Simulation summary

(O2)Sb(Cl2)F6 (P-1); r²SCAN+rVV10; net magnetic moment: 0.00 μB/atom
Na2PaMoO6 (C2/m); r²SCAN; net magnetic moment: 0.00 μB/atom
PuWC2 (Pnma); r²SCAN; net magnetic moment: 0.00 μB/atom
AgFeCl5 (C2/c); r²SCAN+U+rVV10; net magnetic moment: 0.00 μB/atom
trigonal Sr<sub>2</sub>ZnMnO<sub>2</sub>S<sub>2</sub> (P3m1); r²SCAN; net magnetic moment: 0.00 μB/atom
monoclinic ordered K<sub>0.5</sub>Li<sub>0.5</sub>CoCl<sub>3</sub> (C2/c); r²SCAN+U+rVV10; net magnetic moment: 0.00 μB/atom
orthorhombic Lu<sub>2</sub>PuO<sub>6</sub> (Immm); r²SCAN; net magnetic moment: 0.00 μB/atom
orthorhombic MgCoP (Pnma); r²SCAN; net magnetic moment: 0.00 μB/atom
orthorhombic LiAg<sub>2</sub>Cl<sub>4</sub> (Imma); r²SCAN; net magnetic moment: 0.00 μB/atom
tetragonal EuRuOsP<sub>2</sub> (I-4m2); r²SCAN; net magnetic moment: 1.37 μB/atom
monoclinic C<sub>2</sub>H<sub>10</sub>Cr<sub>2</sub>N<sub>2</sub>O<sub>7</sub> (C2/c); r²SCAN+U+rVV10; net magnetic moment: 0.00 μB/atom
NaAl2WO6 (C2/c); r²SCAN+U; net magnetic moment: 0.00 μB/atom
orthorhombic Sr<sub>2</sub>MnRh<sub>2</sub> (Immm); r²SCAN; net magnetic moment: 0.00 μB/atom
trigonal LiTlReCl<sub>6</sub> (P-31c); r²SCAN+rVV10; net magnetic moment: 0.00 μB/atom
orthorhombic ScHf<sub>2</sub>Co (Cmcm); r²SCAN; net magnetic moment: 0.09 μB/atom
trigonal YMnBr (P-3m1); r²SCAN+rVV10; net magnetic moment: 0.00 μB/atom
Y3Fe7Al2 (R-3m); r²SCAN; net magnetic moment: 1.11 μB/atom
tetragonal La<sub>8</sub>Sn<sub>5</sub>Sb (I-4); r²SCAN; net magnetic moment: 0.00 μB/atom
NaCo2F5 (Cmcm); r²SCAN+U; net magnetic moment: 0.00 μB/atom
monoclinic Eu<sub>2</sub>ScMoO<sub>6</sub> (P2<sub>1</sub>/c); r²SCAN+U; net magnetic moment: 1.50 μB/atom
tetragonal Sc<sub>2</sub>TiMnSi<sub>2</sub> (P-4m2); r²SCAN; net magnetic moment: 0.23 μB/atom
triclinic K<sub>2</sub>Cu<sub>3</sub>FeF<sub>12</sub> (P-1); r²SCAN+U; net magnetic moment: 0.17 μB/atom
monoclinic Ba<sub>2</sub>NpPuO<sub>6</sub> (C2/m); r²SCAN+U; net magnetic moment: 0.00 μB/atom
tetragonal MgNiPdF<sub>6</sub> (P4<sub>2</sub>nm); r²SCAN+U; net magnetic moment: 0.00 μB/atom
monoclinic NaMo<sub>2</sub>(PO<sub>4</sub>)<sub>3</sub> (C2); r²SCAN+U; net magnetic moment: 0.00 μB/atom
Y3ScRh (C2/m); r²SCAN; net magnetic moment: 0.20 μB/atom
monoclinic Mg<sub>4</sub>MnS<sub>5</sub> (C2/m); r²SCAN; net magnetic moment: 0.00 μB/atom
tetragonal VMn<sub>5</sub>Al<sub>4</sub> (P4/mmm); r²SCAN; net magnetic moment: 1.42 μB/atom
rhombohedral Zn<sub>5</sub>Co<sub>19</sub>O<sub>32</sub> (R3m); r²SCAN+U; net magnetic moment: 0.00 μB/atom
trigonal AcPdTeO<sub>6</sub> (P-31c); r²SCAN; net magnetic moment: 0.00 μB/atom
trigonal LiMnPuO<sub>6</sub> (P-31c); r²SCAN; net magnetic moment: 0.44 μB/atom
La2MnRhSi4 (Amm2); r²SCAN; net magnetic moment: 0.00 μB/atom